Simulation summary

## Si₂H₆(ads) → SiH₃SiH₂(ads) + H(ads) on MoSi₂(112) (tetragonal, Si termination, O precoverage 7.3 nm⁻²), slab area 1.24 × 10⁻¹⁴ cm² per cell
r2SCAN+rVV10//rev-vdW-DF2 results
remark: the same calculation in rev-vdW-DF2 missed its lab check on clean surfaces' barriers; the layer has a lower arrangement that the search missed; the surface itself rearranges; counts from the reactant's rearranged layer; may include a further rebuilding of the surface; a lower path may have been missed; any barrier to entering the layer is left out
transition-state energy referenced to the vapour-phase reactant: -0.13 eV

## surface reaction MoO₂Br₂_ads → MoOBr₂_ads + O_ads on Mo(110) with 6.2 × 10¹⁴ cm⁻² of preadsorbed O, slab area 1.12 × 10⁻¹⁴ cm² per cell
optB88-vdW//rev-vdW-DF2 results
remark: the same calculation in rev-vdW-DF2 missed its lab check on clean surfaces' barriers; the layer rearranges into a higher form than its reference, and a lower one may exist
transition-state energy referenced to the vapour-phase reactant: -3.57 eV
transition-state destabilization relative to the clean surface, both energies referenced to the gas (positive = less stable): 1.46 eV